First-principles data

DFT-PBEsol gives a neutral Ta-on-W antisite defect (TaW) in MoSi8TaW2 (C2/m) (36 atoms per supercell) a DOS within ~0.4 eV of E_F of 0.224 states/eV per atom.
r2SCAN+SOC predicts that CuPt2Y (I4/mmm) has a DOS within ~0.4 eV of E_F of 0.331 states/eV per atom.
hybrid DFT (HSE06) gives the (010) surface of Ga3Al2P4Sb (Imm2) (7.9 Å film) an ionization potential of 5.16 eV.
DFT-PBEsol gives a neutral Nb vacancy (VNb) in ordered Ta0.8Nb0.2 (I4/m) (25 atoms per supercell) a DOS within ~0.4 eV of E_F of 1.276 states/eV per atom.
DFT (LDA) gives the (1 0 0) Cs2H4Ni surface (I4/mmm) (15.2 Å slab) (remark: doubtful: it includes the strain energy of another functional's geometry) a γ_surf of 0.23 J/m^2.
PET-MAD-S 1.6 (machine-learned potential) predicts that Ag3Al3Cu2 (P3m1) has a second-order elastic constant C44 of 34.74 GPa, an isotropic Poisson ratio (VRH) of 0.341, a polycrystalline longitudinal sound velocity of 4.561 km/s, a polycrystalline shear wave velocity of 2.242 km/s and a θ_D from the mean sound velocity of 301.8 K.
HSE06+D3(BJ) predicts that Bi replacing Ta (Bi_Ta) in S8Ta2VW (P-6m2) (1 of 6 replaced) (remark: doubtful) has a total spin magnetic moment of the cell of 5.995 μ_B.
hybrid DFT (HSE06) predicts that a neutral S vacancy (VS) (site 1 of 4) in ordered WSSe0.5Te0.5 (P3m1) (36-atom host supercell, chemical potentials taken from the elemental phases) (remark: doubtful: it includes the strain energy of another functional's geometry) has a formation enthalpy of 3.74 eV.
MACE-MPA-0 (machine-learned potential) predicts that Z-phase TaCrN (P4/nmm) has a bulk elastic modulus of 268 GPa.
DFT-PBEsol gives the (0 0 1) Cu4Ni4Pd surface (I4/mmm) (3.5 Å slab) a magnetic moment of 0.30 Bohr magnetons per atom.
r2SCAN+D3(BJ) predicts that the (1 0 0) MoTa4 surface (I4/m) (14.6 Å slab) has a γ_surf of 3.52 J/m^2.
DFT (r2SCAN) gives the (10-10) PoTi surface (P6_3/mmc) (6.5 Å slab) a γ_surf of 0.00 J/m^2.
mTASK gives the (10-10) AlAs2In2P surface (P-3m1) (6.7 Å slab) an ionization potential of 4.18 eV.
DFT (r2SCAN) gives a neutral La-on-Al antisite defect (LaAl) (site 2 of 5) in AgAl7La2 (P-4m2) (40-atom host supercell, chemical potentials taken from the elemental phases) a formation enthalpy of 2.31 eV.
DFT (r2SCAN) predicts that the (1 0 0) ordered Mg0.5Hg0.5Se surface (Pna2_1) (7.4 Å slab) has an ionization potential of 6.08 eV.
DFT (r2SCAN) gives CaRhZn (C2/m) a DOS within ~0.4 eV of E_F of 0.520 states/eV per atom.